DFT results

At the r2SCAN+rVV10 level, B1 BaO with 2 substitutional Ca on the Ba sublattice per 16-formula-unit supercell (one SQS supercell, lattice and ions fully relaxed) (remark: not checked against measurements) shows a formation energy with respect to 0.875 rocksalt BaO + 0.125 rocksalt CaO of 87.8 meV per formula unit.